Calculated properties

TaRh2Al3 (P4mm) / DFT (r2SCAN) / Drude ħω_p (rms average over x, y and z): 2.623 eV / basal-plane Drude plasma energy ħω_p: 2.560 eV / Drude plasma energy ħω_p along the c axis: 2.744 eV / ρ × λ (directional average): 29.56 10⁻¹⁶ Ω m² / in-plane ρ0 × λ (⊥ c): 33.93 10⁻¹⁶ Ω m² / (ρλ)_c: 23.50 10⁻¹⁶ Ω m²
BaCa (Fd-3m) / DFT (r2SCAN) / Drude ħω_p (rms average over x, y and z): 1.926 eV / ρ × λ (directional average): 44.70 10⁻¹⁶ Ω m²
Ca2Au (I4/mmm) / optB88-vdW / Drude ħω_p (rms average over x, y and z): 4.890 eV / basal-plane Drude plasma energy ħω_p: 4.857 eV / Drude plasma energy ħω_p along the c axis: 4.956 eV / ρ × λ (directional average): 13.94 10⁻¹⁶ Ω m² / in-plane ρ0 × λ (⊥ c): 13.65 10⁻¹⁶ Ω m² / (ρλ)_c: 14.57 10⁻¹⁶ Ω m²
RuNiAgAl2 (I4mm) / DFT (r2SCAN) / Drude ħω_p (rms average over x, y and z): 4.988 eV / basal-plane Drude plasma energy ħω_p: 5.151 eV / Drude plasma energy ħω_p along the c axis: 4.644 eV / ρ × λ (directional average): 12.17 10⁻¹⁶ Ω m² / in-plane ρ0 × λ (⊥ c): 10.86 10⁻¹⁶ Ω m² / (ρλ)_c: 16.06 10⁻¹⁶ Ω m²
NiCu2Al3 (Cmmm) / DFT (r2SCAN) (remark: doubtful) / Drude ħω_p (rms average over x, y and z): 6.701 eV
Nb2Pd (I4/mcm) / DFT (r2SCAN) / Drude ħω_p (rms average over x, y and z): 3.602 eV / basal-plane Drude plasma energy ħω_p: 3.381 eV / Drude plasma energy ħω_p along the c axis: 4.007 eV / ρ × λ (directional average): 11.06 10⁻¹⁶ Ω m² / in-plane ρ0 × λ (⊥ c): 12.38 10⁻¹⁶ Ω m² / (ρλ)_c: 9.115 10⁻¹⁶ Ω m²
PdAu3 (Pmm2) / DFT (PBEsol) / Drude ħω_p (rms average over x, y and z): 6.740 eV / ρ × λ (directional average): 10.03 10⁻¹⁶ Ω m²
WPt2 (I4/mmm) / DFT (r2SCAN) / Drude ħω_p (rms average over x, y and z): 2.435 eV / basal-plane Drude plasma energy ħω_p: 2.635 eV / Drude plasma energy ħω_p along the c axis: 1.976 eV / ρ × λ (directional average): 34.97 10⁻¹⁶ Ω m² / in-plane ρ0 × λ (⊥ c): 31.71 10⁻¹⁶ Ω m² / (ρλ)_c: 44.02 10⁻¹⁶ Ω m²
BaAuSi (Pmma), using the SrAuSi cell parameters / DFT (r2SCAN) / Drude ħω_p (rms average over x, y and z): 3.831 eV / ρ × λ (directional average): 23.31 10⁻¹⁶ Ω m²
SrRu2Ga3 (P6/mmm), using the CaRu2Ga3 cell parameters / DFT (r2SCAN) / Drude ħω_p (rms average over x, y and z): 3.878 eV / basal-plane Drude plasma energy ħω_p: 2.625 eV / Drude plasma energy ħω_p along the c axis: 5.598 eV / ρ × λ (directional average): 17.48 10⁻¹⁶ Ω m² / in-plane ρ0 × λ (⊥ c): 28.77 10⁻¹⁶ Ω m² / (ρλ)_c: 9.797 10⁻¹⁶ Ω m²
VWCN (P3m1), ε_[11-20] = -0.8%, uniaxial / DFT (r2SCAN) (remark: doubtful: the differences between the cells may be largely numerical noise or rounding) / Drude ħω_p (rms average over x, y and z): 1.945 eV / ρ × λ (directional average): 41.76 10⁻¹⁶ Ω m²
Ca3In2Sn (Cmmm) / DFT (r2SCAN) / Drude ħω_p (rms average over x, y and z): 4.204 eV / ρ × λ (directional average): 26.12 10⁻¹⁶ Ω m²
VAu2 (Immm) / DFT (PBEsol) (remark: not the ground state) / Drude ħω_p (rms average over x, y and z): 3.575 eV / ρ × λ (directional average): 12.11 10⁻¹⁶ Ω m² / Voigt-Reuss-Hill Poisson ratio ν_VRH: 0.379 / vL (polycrystal): 3.871 km/s / aggregate shear-wave velocity VS: 1.707 km/s / θD from elastic constants: 228.1 K
YZnAs (P-6m2) / DFT (PBEsol) (remark: doubtful) / Drude ħω_p (rms average over x, y and z): 2.362 eV / basal-plane Drude plasma energy ħω_p: 2.438 eV
TiZr2Zn3 (P4/mmm) / DFT (PBEsol) (remark: doubtful) / Drude ħω_p (rms average over x, y and z): 1.668 eV / basal-plane Drude plasma energy ħω_p: 1.738 eV / Drude plasma energy ħω_p along the c axis: 1.520 eV / ρ × λ (directional average): 59.09 10⁻¹⁶ Ω m² / in-plane ρ0 × λ (⊥ c): 54.73 10⁻¹⁶ Ω m² / (ρλ)_c: 70.29 10⁻¹⁶ Ω m²
TaNiSb (P63/mmc) / DFT (r2SCAN) / Drude ħω_p (rms average over x, y and z): 3.433 eV / basal-plane Drude plasma energy ħω_p: 3.474 eV / ρ × λ (directional average): 14.65 10⁻¹⁶ Ω m² / in-plane ρ0 × λ (⊥ c): 14.06 10⁻¹⁶ Ω m² / (ρλ)_c: 15.97 10⁻¹⁶ Ω m²